According to DFT-PBEsol, MnAl<sub>2</sub> (No. 123) has a formation energy of -0.18 eV per atom.

At the SevenNet-l3i5 (machine-learned potential) level, Co<sub>5</sub>CuP (No. 123) shows a shear modulus (Hill average) of 74.92 GPa, a Young's modulus (Hill average) of 193.0 GPa, an elastic constant C11 of 214.9 GPa, an elastic constant C12 of 100.8 GPa, an elastic constant C13 of 129.6 GPa and an elastic constant C33 of 221.1 GPa.